| Crystal | Space group | Theory | Formation enthalpy [eV/atom] |
|---|---|---|---|
| LaMoO4 | C2/c | PBEsol | -2.69 |